Calculated properties

monoclinic CGe3Si3 (space group Cm, #8) (uniaxial [001] strain of +2%) was studied in PBEsol, where its distance from silicon to the furthest atom in its first coordination sphere equals 2.453 Å.
Within PBE, an atomically thin sheet of S2Se2SnV (uniaxially strained in-plane by +1.5%, normal to a shortest lattice vector) is found to have an E_vac − EF of 5.68 eV.